DFT results

At the CHGNet 0.3.0 (machine-learned potential) level, tetragonal SrCuTeF (P4/nmm) shows a volume per atom of 21.6 Å³/atom.
At the vdW-DF2 level, tetragonal CaZn2WAs4 (I-42m) shows a volume per atom of 28.4 Å³/atom.